DFT results

m-hafnium dioxide, Ba substituting for Hf, charge -1, spin 1/2, about C1 symmetry, nucleus: O with 2 Hf at 2.00 to 2.06 Å, 1 O at 2.04 Å and 1 Ba at 2.45 Å, 2.04 Å from the atom with the most spin
functional: r2SCAN on HSE06 geometries
remark: this charge is never the stable one; in a test radical the isotropic part was over 25% off the all-electron value
isotropic ¹⁷O hyperfine coupling a: -84.1 MHz
axial ¹⁷O hyperfine coupling b (A∥ = a + 2b): -71.3 MHz

alpha-aluminium oxide in R-3c, no. 167, pair made of Ge substituting for Al and La substituting for Al, charge +2, spin 1/2, about C1 symmetry, nucleus: O with 4 Al at 1.86 to 1.98 Å, 2.57 Å from the atom with the most spin
functional: DD-PBE0 on HSE06 geometries
isotropic ¹⁷O hyperfine coupling a: -4.02 MHz
axial ¹⁷O hyperfine coupling b (A∥ = a + 2b): -4.64 MHz
quadrupole coupling eQVzz/h of ¹⁷O: 2.19 MHz
net spin on the atom (in its Voronoi cell): 0.024 electrons

monoclinic ZrO2 in P21/c, Cr on Zr's site, charge +1, spin 1/2, about C1 symmetry, nucleus: O with 1 Cr at 2.03 Å and 3 Zr at 2.18 to 2.55 Å, 2.03 Å from the atom with the most spin
functional: r2SCAN on HSE06 geometries
remark: in a test radical the isotropic part was over 25% off the all-electron value
isotropic ¹⁷O hyperfine coupling a: 0.10 MHz
axial ¹⁷O hyperfine coupling b (A∥ = a + 2b): -5.53 MHz